Calculations on an ordered monolayer of the aminosilane C22H49NSi (O-H* + R-SiMe2(NMe2) → O-SiMe2R* + HNMe2, R = octadecyl) on hydroxylated wurtzite ZnO(0001), with 5.6 bridging OH per nm² with rev-vdW-DF2 (remark: not checked against measurements; the polar slab has an unscreened field; a small difference, which magnifies errors) yield a differential reaction energy per molecule from 2.22 to 2.77 molecules/nm² (negative = favorable) of -2.4 eV. Calculations on an In atom (bonded to 4 O; to 5 O without the defect; 3.07 Å from the defect) at interstitial H (charge -1; as a hydroxyl; nearest metals In at 2.5 Å, In at 2.7 Å, In at 2.9 Å, In at 2.9 Å and In at 3.1 Å) in glassy In₂O₃ with HSE06 on r2SCAN geometries (remark: such values missed their lab check, which had only other elements; a learned potential made the glass; the structure isn't a minimum in HSE06; it may ionize in a larger cell; metals trap two of the electrons, and in HSE06 such forms are almost never as stable as charge +1) yield a C_Q (e²qQ/h) of ¹¹⁵In of -258 MHz. Calculations on an O atom (bonded to 2 In and 1 Ga at 1.84 to 2.14 Å) in amorphous In-Ga-O with In:Ga = 3:1 (defect-free, melt-quenched sample 8) with DFT (r2SCAN) (remark: such values missed their lab check; a learned potential made the glass) yield an oxygen-17 quadrupolar coupling C_Q of 6.20 MHz and a quadrupole asymmetry parameter η of 0.50. Calculations on an O atom (bonded to 1 Ga and 2 Zn; to 1 In, 1 Ga and 2 Zn without the defect; 2.75 Å from the defect) at an O vacancy (charge +2; the missing O was bonded to 1 In and 2 Zn; nearest metals Zn at 2.0 Å, Zn at 2.4 Å, In at 2.7 Å, Ga at 3.1 Å and Ga at 3.5 Å) in non-crystalline In–Ga–Zn oxide with [In]:[Ga]:[Zn] = 1:1:2 with HSE06 on r2SCAN geometries (remark: such values missed their lab check; a learned potential made the glass) yield an oxygen-17 quadrupolar coupling C_Q of 3.26 MHz. Calculations on a Zn atom (bonded to 4 O; 3.40 Å from the defect) at interstitial H (charge -1; as a hydroxyl; nearest metals Ga at 2.6 Å, Ga at 2.6 Å, Ga at 2.8 Å, Ga at 3.4 Å and Zn at 3.4 Å) in non-crystalline In–Ga–Zn oxide with [In]:[Ga]:[Zn] = 2:3:1 with HSE06 on r2SCAN geometries (remark: such values missed their lab check; a learned potential made the glass; it may ionize in a larger cell; metals trap two of the electrons, and in HSE06 such forms are almost never as stable as charge +1) yield a ⁶⁷Zn NMR quadrupolar coupling parameter C_Q of 17.3 MHz. With PBE0-D3(BJ)//ωB97X-D3(BJ), we obtain for the gas-phase silylation reaction CoCl₂ + SiH₂Cl₂ → Co(SiHCl₂)Cl + HCl (remark: not checked against measurements; a ground state's spin is unsure; an atom bridges the metal and another atom in the product) a Δ_rH(298 K) of 129.3 kJ/mol. With binary-encounter-Bethe (BEB) theory on G0W0 levels//ωB97X-D3(BJ), we obtain for gaseous MeNHNH2 (name: methylhydrazine) (remark: not checked against measurements) a total ionisation cross section σ_ion for 70 eV electrons of 8.41 Å², a total ionisation cross section σ_ion for 100 eV electrons of 8.28 Å², a total ionisation cross section σ_ion for 200 eV electrons of 6.67 Å², a total ionisation cross section σ_ion for 500 eV electrons of 3.95 Å² and a total ionisation cross section σ_ion for 1000 eV electrons of 2.40 Å². Calculations on the W_Hf–V_Hf center in hafnium zirconate (space group Pc) (polar orthorhombic, layer-by-layer Hf/Zr ordering on (001), defect charge -1, total spin 1/2, defect point group ≈ C1) with DD-PBE0 on HSE06 geometries (remark: this charge is never the stable one) yield a total spin population on the Hf atoms of -0.01 electrons, a total spin population on the O atoms of 1.02 electrons, a total spin population on the W atoms of 0.00 electrons and a total spin population on the Zr atoms of -0.01 electrons. Calculations on the band of the O-H stretch of hydrogen-bonded OH bonded to Si (the lower in wavenumber of 2 such; one mode per cell) at the reacting site before the step O-H* + O-MoCl4* → (O)2MoCl3* + HCl (earlier: MoCl5 binds at O-H and loses Cl as HCl) on amorphous SiO₂ with 4.1 OH/nm² (1.5 nm² supercell) with r2SCAN+rVV10 (remark: such values missed their lab check in r2SCAN+rVV10; one small patch, and a learned potential made the glass; rough for a hydrogen-bonded group) yield an anharmonic wavenumber ν̃_anh (Morse approximation) of 3362 1/cm. Calculations on Arᵢ in α-diarsenic triselenide with DD-RSH-CAM yield a shortest Ar–Se separation, defect charge 0 of 3.01 Å and a shortest Ar–As separation, defect charge -2 of 2.91 Å. Calculations on gaseous HfH3(SH) (name: trihydrido(sulfanyl)hafnium) with binary-encounter-Bethe (BEB) theory on G0W0 levels//ωB97X-D3(BJ) (remark: not checked against measurements) yield an electron-impact ionisation rate coefficient for Maxwellian electrons at kT = 2 eV of 3.5e-16 m³/s, an electron-impact ionisation rate coefficient for Maxwellian electrons at kT = 3 eV of 3e-15 m³/s, an electron-impact ionisation rate coefficient for Maxwellian electrons at kT = 5 eV of 1.9e-14 m³/s and an electron-impact ionisation rate coefficient for Maxwellian electrons at kT = 10 eV of 8.7e-14 m³/s. With DFT (r2SCAN), we obtain for an additional O atom in a-Cu₅₀Zr₅₀ (single cell, lowest-energy configuration, local environment Zr (2.18, 2.23, 2.28, 2.34, 2.36, 2.49 Å), no ZPE) (remark: not checked against measurements; a learned potential made the glass) a lowest site solution energy per atom referenced to gaseous O₂ in its triplet state of -5.88 eV. With LAK on r2SCAN geometries, we obtain for an O atom (bonded to 1 Ga and 3 Zn; 3.49 Å from the defect) at interstitial H (charge +1; as a hydroxyl; nearest metals Zn at 2.4 Å, Ga at 2.7 Å, Zn at 2.8 Å, Ga at 2.8 Å and Zn at 2.9 Å) in InGaZnO₄ (amorphous, low density, 5.53 g/cm³) (remark: such values missed their lab check; a learned potential made the glass) an oxygen-17 quadrupolar coupling C_Q of 2.66 MHz. With DD-r2SCAN, we obtain for the Ge_Si–V_Si center in 4H-carborundum (space group P6₃mc) (Si_k–Si_k site pair, M(q = -2) = 2 μ_B, M(q = -3) = 1 μ_B) (remark: the spin is unsure; the pair isn't bound at some charges; such values missed their lab check) a vertical emission energy for recombination of a conduction band electron with the defect in charge state -2 of 0.26 eV, a vertical absorption energy for exciting an electron from the defect at charge -3 to the conduction band of 1.00 eV, a vertical PL energy, valence band hole captured by the defect at q = -3 of 2.51 eV and an E_opt (vertical), hole photoionization to the valence band from charge -2 of 3.24 eV. Calculations on a bilayer of WSSe (S-W-Se from the bottom) on WSSe (Se-W-S from the bottom) with its upper layer shifted 1/6 of the cell's long diagonal from AbA AbA stacking (at -2% biaxial strain, sites lettered from the bottom, anions in capitals, AbA BcB is at 1/3) with r2SCAN+rVV10 (remark: not checked against measurements) yield a ΔE_tot w.r.t. AbA BcB stacking of 42.14 meV per unit cell, a spacing of the atomic planes bounding the van der Waals gap of 3.461 Å and an electrostatic potential jump from the vacuum below to the vacuum above of -9.5 mV. With a mean-field microkinetic model on r2SCAN+rVV10//rev-vdW-DF2 (worse than guessing on published processes), we obtain for the Ru(acac)2(CO)₂/H₂O thermal ALD process for Ru on Ru(0001) (doses: 10 Pa for 2 s then 100 Pa for 10 s, with 5 s purges, acac: acetylacetonate) (remark: this model missed its lab check; the model has no sink for the precursor's carbon, so any that stays limits growth; no growth of Ru, with solid C favoured; that may be false, as this functional puts deposition too far uphill) a net GPC (Ru, 200 °C) of 0.015 atoms/nm².